Computed values

Compound; Symmetry; Theory; Remark; Mixing energy relative to Sn₃ZnO₄ and Ge₃ZnO₄ in the Pmm2 structure [meV atom⁻¹]
SnGe₂ZnO₄; #25; rev-vdW-DF2; doubtful: it includes the strain energy of another functional's geometry; 11.08
Sn₂GeZnO₄; #6; rVV10; doubtful: the cell and its end members may not have kept one structure; 4.485